Simulation summary

monoclinic HfO₂ (space group P2₁/c, No. 14), Ta incorporated on the Hf sublattice, net magnetization 1 μB (q = 0), 2 μB (q = -1) by HISS (remark: this method missed its lab check) => acceptor ionization energy (0/1−) 5.85 eV, trap depth E_c − E_t (0/1−) 0.73 eV
3R-MoS2 (space group R3m), B on Mo's site by DD-RSH-CAM (remark: this method missed its lab check) => acceptor ionization energy (0/1−) 0.28 eV, trap depth E_c − E_t (0/1−) 1.10 eV, trap level E_t − E_v (1−/2−) 0.87 eV, trap depth E_c − E_t (1−/2−) 0.51 eV
β-Si₃N₄, N vacancy, N site with Si coordination number 3 and average bond distance 1.74 Å, supercell moment 1 μB for charge -2, 0 μB for charge -3 by DD-r2SCAN => trap level E_t − E_v (2−/3−) 6.13 eV, trap depth E_c − E_t (2−/3−) 0.83 eV
3C-SiC, Li incorporated on the Si sublattice by r2SCAN with HSE06 band edges => acceptor ionization energy (0/1−) 1.41 eV, trap depth E_c − E_t (0/1−) 0.82 eV, trap level E_t − E_v (1−/2−) 1.88 eV, trap depth E_c − E_t (1−/2−) 0.34 eV
corundum-type Ga₂O₃, N interstitial defect by DD-RSH-CAM (remark: a lower state may be missing; an unsure finite-size correction; the host's gap may be too wide; this method missed its lab check) => trap level E_t − E_v (5+/3+) 2.30 eV, trap depth E_c − E_t (5+/3+) 3.60 eV
θ-Al2O3 (space group C2/m), Mg on Al's site next to interstitial H, in its lowest form at each charge by DD-r2SCAN (remark: the pair may not be bound; not checked against measurements) => trap level E_t − E_v (0/2−) 6.19 eV, pressure dependence of the (0/-2) level above E_V, d(E_T − E_V)/dP 14 meV/GPa, pressure coefficient of the depth of the (0/-2) charge transition level below the conduction band edge 31 meV/GPa
Si-I, defect pair of Au on a lattice site and In on a lattice site, net magnetization 1 μB (q = +1), 2 μB (q = 0) by r2SCAN meta-GGA (remark: the spin is unsure; depends on the cell's size; this method missed its lab check) => trap level E_t − E_v (1+/0) 0.12 eV, donor ionization energy (1+/0) 0.66 eV
monoclinic indium gallium zinc oxide InGaZnO₄ (space group P2/m, No. 10), P incorporated on the O sublattice, cation-ordered structure, O site coordinated by 3 In + 1 Zn (mean distance 2.12 Å), total magnetic moment 1 μB for q = +4 and 0 μB for q = +3 by r2SCAN meta-GGA (remark: it has rearranged away from the named sites; one charge is never the lowest (negative U); an unsure charge correction; this method missed its lab check) => trap level E_t − E_v (4+/3+) 0.89 eV, trap depth E_c − E_t (4+/3+) 0.90 eV
alpha-quartz SiO₂ (space group P3₂21, No. 154), Fe interstitial defect, spin magnetic moments of 3 and 2 μB in charge states -1 and -2, respectively, metastable in charge state -2 by r2SCAN meta-GGA (remark: this method missed its lab check) => trap level E_t − E_v (1−/2−) 6.00 eV, trap depth E_c − E_t (1−/2−) 0.61 eV
O-adatom defect on free-standing monolayer GeSe in the puckered phase by dielectric-dependent range-separated hybrid r2SCAN (remark: one charge is never the lowest in HSE06 (negative U); an unsure charge correction; such values missed their lab check) => trap level E_t − E_v (1−/2−) 1.56 eV, trap depth E_c − E_t (1−/2−) 1.10 eV, vacuum-referenced (-1/-2) charge transition level -3.96 eV
ZrO2 (space group P42/nmc), As on O's site by DD-RSH-CAM (remark: an unsure finite-size correction; this method missed its lab check) => trap level E_t − E_v (7+/1+) 3.97 eV, trap depth E_c − E_t (7+/1+) 2.69 eV
Se-substitutional Ni in freestanding ML 2H-MoSe₂ by dielectric-dependent range-separated hybrid r2SCAN (remark: such values missed their lab check) => trap level E_t − E_v (1+/0) 0.32 eV, donor ionization energy (1+/0) 2.11 eV, vacuum-referenced (+1/0) charge transition level -5.66 eV, acceptor ionization energy (0/1−) 2.21 eV, trap depth E_c − E_t (0/1−) 0.23 eV, vacuum-referenced (0/-1) charge transition level -3.78 eV
BN (space group F-43m), Ru on B's site by DD-RSH-CAM (remark: less sure for a partly filled d or f shell) => trap level E_t − E_v (1+/0) 3.72 eV, donor ionization energy (1+/0) 2.82 eV, acceptor ionization energy (0/1−) 4.89 eV, trap depth E_c − E_t (0/1−) 1.65 eV, trap level E_t − E_v (1−/2−) 5.86 eV, trap depth E_c − E_t (1−/2−) 0.68 eV
monoclinic ordered In₀.₁₂₅Al₀.₈₇₅N (space group Cm, No. 8), Fe incorporated on the Al sublattice, atomically ordered alloy, substitution at the 2a Wyckoff site, 4 neighbouring N atoms, average site–N distance 1.91 Å by r2SCAN with HSE06 band edges (remark: less sure for a partly filled d or f shell; the host's gap may be too narrow; this method missed its lab check) => trap level E_t − E_v (1+/0) 0.84 eV, donor ionization energy (1+/0) 3.69 eV, acceptor ionization energy (0/1−) 3.34 eV, trap depth E_c − E_t (0/1−) 1.19 eV
sinoite (Si₂ON₂), B incorporated on the O sublattice by DD-RSH-CAM (remark: the host's gap may be too wide) => trap level E_t − E_v (1+/0) 3.50 eV, donor ionization energy (1+/0) 4.61 eV, acceptor ionization energy (0/1−) 4.77 eV, trap depth E_c − E_t (0/1−) 3.34 eV